Calculated properties

S3Se3Sn2Zr [P3m1, no. 156] ((0001)-plane biaxial strain: -1%) was studied in HSE06+D3(BJ) (remark: without LO-TO splitting), where its highest-frequency Γ mode without LO–TO splitting equals 356 cm-1.

Cu2HfTi3 [P4mm, no. 99] was studied in vdW-DF-cx, where its density of states within about 0.2 eV of the Fermi energy equals 0.586 states/eV per atom.

Au2InPdSb [P3m1, no. 156] was studied in PBEsol (remark: without LO-TO splitting), where its highest-frequency Γ mode without LO–TO splitting equals 152 cm-1.

BIn3N3P [P3m1, no. 156] (+2% biaxial strain in (11-20), no Poisson relaxation) was studied in HISS, where its calculated lowest direct bandgap equals 0.385 eV, its ΔE vs. the undeformed cell equals 13.52 meV/atom and its mean in-plane normal stress in the tension-positive convention equals 7.200 GPa.